compound & symmetry & method & result \\
\hline
MgSiO2(OH)2 & Pm, #6 & r2SCAN+rVV10 & calculated band gap 5.93 eV \\
ScMg5Au4 & Pmn21, #31 & r2SCAN & magnetic moment 0.00 μB per atom \\